* Ba2Mg6SnSi2 [Cm, #8]: DFT-r2SCAN ⟨d⟩ from the Sn site to its 5 NNs 2.923 Å